r²SCAN run on Zr2PtAl2 (P4/mbm) finished: interband ε2 (3 eV) = 14, interband ε2 (5 eV) = 9.2
r²SCAN run on Ba2Ir2Ga2B (C2/m, #12) finished: electrons per atom (filled shells, Ba 5p) = 5.9, band centre from the Fermi level (filled shells, Ba 5p) = -13.52 eV, electrons per atom (filled shells, Ir 5d) = 8.1, band centre from the Fermi level (filled shells, Ir 5d) = -2.77 eV, electrons per atom (filled shells, Ga 4s) = 1.5, band centre from the Fermi level (filled shells, Ga 4s) = -6.08 eV
r²SCAN run on Ti5FeIr4 (P4/mmm, #123) finished: absorption of a small sphere in water (400 to 700 nm) = 9.1 μm²/μm³, absorption of a small sphere in water (700 to 1350 nm) = 4.6 μm²/μm³
r2SCAN+rVV10 run on Y6IrCl10 (P-1, #2) finished: mean Bader charge (Y) = 1.86 e, mean Bader charge (Ir) = -3.15 e, mean Bader charge (Cl) = -0.80 e
r²SCAN run on TaCrPt14 (P4/mmm, #123) finished: mean Bader charge (Ta) = 1.89 e, mean Bader charge (Cr) = 1.22 e, mean Bader charge (Pt) = -0.22 e
r²SCAN run on LaHfNbN3 (P21/m, #11) finished: formation energy = -1.6 eV per atom
r2SCAN+rVV10 run on C10H14Cl4N4Zn (C2/c, #15) finished: calculated band gap = 3.2 eV
r²SCAN run on PdCuSb2 (P-3m1, #164) finished: states at Fermi level with spin-orbit coupling = 0.40 per eV per atom
HSE run on Ba2NbO3N (Immm, #71) finished: calculated least direct gap = 1.28 eV, calculated band gap with spin-orbit coupling = 1.28 eV
r²SCAN run on ZrNb2B6 (P6/mmm, #191) finished: interband ε2 (0.5 eV) = 74, interband ε2 (0.75 eV) = 35, interband ε2 (1 eV) = 28, interband ε2 (1.25 eV) = 23, interband ε2 (1.5 eV) = 19, interband ε2 (2 eV) = 13
r²SCAN run on MgFeIr6 (P4/mmm) finished: states at the Fermi level = 0.83 per eV per atom
r2SCAN+rVV10 run on RbCu2TaSe4 (Ama2, #40) finished: bulk over shear modulus = 2.16, longitudinal sound speed = 2.74 km/s, transverse sound speed = 1.46 km/s, mean sound speed = 1.64 km/s, Debye temperature = 164 K, minimum lattice thermal conductivity = 0.36 W/(m K)